Within r2SCAN, a neutral In vacancy in MgAuIn in P-62m (27-atom cell, from the pure elements) is found to have a defect formation energy of 0.92 eV.
Within MS-B86bl, ZrMoSi in Pnma (remark: doubtful: it includes the strain energy of another functional's geometry) is found to have an energy of formation of -0.71 eV per atom.
Within r2SCAN, Zr-site Ti (8-fold site) in Zr5Ir3 in P63/mcm (1 in 20) is found to have a substitution energy of -0.20 eV.
La3NOS2 in C2/m was studied in PBEsol (remark: without LO-TO splitting), where its top optical phonon equals 530 cm⁻¹.
Within N12, Sr2SiO4 in I4/mmm is found to have a theoretical band gap of 4.42 eV.
Within HSE06, MoRuNi in P21/m is found to have a theoretical band gap of 0.00 eV.
Within r2SCAN, HfPd6Zn5 in Cmmm is found to have a lattice constant a of 4.079 Å, a lattice constant b of 12.14 Å and a lattice constant c of 7.077 Å.
Within optPBE-vdW, a neutral vacant Pt site (site 1 of 4) in Mg2Pt9Sn in P4/mmm (24-atom cell) is found to have a density of states within about 0.4 eV of the Fermi level of 0.736 states/eV per atom.